Calculated properties

PbRhPuO6 (P-31c); r2SCAN+U; mean Pb Bader volume: 21.8 Å³; mean Rh Bader volume: 11.5 Å³; mean Pu Bader volume: 13.4 Å³; mean O Bader volume: 14.2 Å³
tetragonal Pt-Au-Al compound Pt2AuAl2 (P4/mbm, No. 127); r²SCAN; mean Pt Bader volume: 23.6 Å³; mean Au Bader volume: 19.4 Å³; mean Al Bader volume: 5.2 Å³
rhombohedral Sc-Fe-Zn compound Sc2FeZn3 (R-3m, No. 166); r²SCAN; mean Sc Bader volume: 12.2 Å³; mean Fe Bader volume: 18.3 Å³; mean Zn Bader volume: 18.2 Å³
tetragonal Mg-Fe-Rh-Zn compound MgFeRh4Zn2 (P4/mmm, No. 123); r²SCAN; mean Mg Bader volume: 4.9 Å³; mean Fe Bader volume: 10.1 Å³; mean Rh Bader volume: 17.9 Å³; mean Zn Bader volume: 11.0 Å³
cubic Sc-Mn-Rh-Pt compound ScMnRhPt (F-43m, No. 216); r²SCAN; mean Sc Bader volume: 9.4 Å³; mean Mn Bader volume: 11.4 Å³; mean Rh Bader volume: 19.5 Å³; mean Pt Bader volume: 22.8 Å³
cubic Y-Mg-Ir compound YMgIr4 (F-43m, No. 216); r²SCAN; mean Y Bader volume: 13.8 Å³; mean Mg Bader volume: 6.0 Å³; mean Ir Bader volume: 20.8 Å³
FeBAs2O6 (C2/c); r2SCAN+U+rVV10; mean Fe Bader volume: 8.5 Å³; mean B Bader volume: 1.2 Å³; mean As Bader volume: 15.7 Å³; mean O Bader volume: 14.3 Å³
CaLa2Ag2 (P4/mbm); r²SCAN; mean Ca Bader volume: 19.7 Å³; mean La Bader volume: 28.9 Å³; mean Ag Bader volume: 35.8 Å³
tetragonal Mg-Mo-Ir compound MgMo4Ir5 (P4/mmm, No. 123); r²SCAN; mean Mg Bader volume: 5.0 Å³; mean Mo Bader volume: 12.5 Å³; mean Ir Bader volume: 18.6 Å³
tetragonal Gd2GeWO8 (I-4, No. 82); r²SCAN; mean Gd Bader volume: 13.7 Å³; mean Ge Bader volume: 7.3 Å³; mean W Bader volume: 9.7 Å³; mean O Bader volume: 13.0 Å³
tetragonal lanthanum nickel silver phosphide (LaNiAgP2) (P4/nmm, No. 129); r²SCAN; mean La Bader volume: 20.1 Å³; mean Ni Bader volume: 11.8 Å³; mean Ag Bader volume: 17.9 Å³; mean P Bader volume: 18.9 Å³
orthorhombic AgZnPS4 (Pna2_1, No. 33); r²SCAN; mean Ag Bader volume: 21.2 Å³; mean Zn Bader volume: 13.2 Å³; mean P Bader volume: 10.7 Å³; mean S Bader volume: 25.4 Å³
SrLa14Y (P4/mmm); r²SCAN; mean Sr Bader volume: 26.0 Å³; mean La Bader volume: 40.0 Å³; mean Y Bader volume: 38.4 Å³
NiAuSi2 (P-3m1); r²SCAN; mean Ni Bader volume: 12.1 Å³; mean Au Bader volume: 21.2 Å³; mean Si Bader volume: 12.9 Å³
tetragonal sodium thallium gadolinium fluoride (NaTl2GdF6) (I4/m, No. 87); r²SCAN; mean Na Bader volume: 7.8 Å³; mean Tl Bader volume: 28.7 Å³; mean Gd Bader volume: 14.1 Å³; mean F Bader volume: 15.8 Å³
monoclinic zirconium titanium tantalum nitride (Zr3Ti2TaN6) (C2/m, No. 12); r²SCAN; mean Zr Bader volume: 11.2 Å³; mean Ti Bader volume: 8.2 Å³; mean Ta Bader volume: 10.9 Å³; mean N Bader volume: 11.8 Å³
Y2ZrIr2In3 (Amm2); r²SCAN; mean Y Bader volume: 15.1 Å³; mean Zr Bader volume: 14.6 Å³; mean Ir Bader volume: 26.7 Å³; mean In Bader volume: 25.9 Å³
monoclinic Mg-In-Sn compound Mg2In6Sn (C2/m, No. 12); r²SCAN; mean Mg Bader volume: 8.0 Å³; mean In Bader volume: 29.4 Å³; mean Sn Bader volume: 38.2 Å³
monoclinic silver uranium bromide (AgUBr5) (C2/c, No. 15); r2SCAN+rVV10; mean Ag Bader volume: 22.8 Å³; mean U Bader volume: 20.4 Å³; mean Br Bader volume: 36.4 Å³
orthorhombic yttrium fluoride (YF3) (Cmcm, No. 63); r²SCAN; mean Y Bader volume: 11.6 Å³; mean F Bader volume: 12.1 Å³
triclinic C16H12Mn3N2O16 (P-1, No. 2); r2SCAN+rVV10; mean N Bader volume: 11.8 Å³; mean H Bader volume: 3.1 Å³; mean Mn Bader volume: 10.1 Å³; mean C Bader volume: 7.1 Å³; mean O Bader volume: 16.1 Å³
orthorhombic Ir-Pd-Al compound IrPd2Al2 (Cmmm, No. 65); r²SCAN; mean Ir Bader volume: 22.9 Å³; mean Pd Bader volume: 20.0 Å³; mean Al Bader volume: 4.7 Å³
monoclinic scandium indium sulfide (ScIn3S6) (P2_1/m, No. 11); r²SCAN; mean Sc Bader volume: 10.8 Å³; mean In Bader volume: 15.3 Å³; mean S Bader volume: 25.5 Å³
tetragonal barium nickel platinum nitride (Ba2NiPtN) (P4/mmm, No. 123); r²SCAN; mean Ba Bader volume: 24.6 Å³; mean Ni Bader volume: 17.6 Å³; mean Pt Bader volume: 33.0 Å³; mean N Bader volume: 13.7 Å³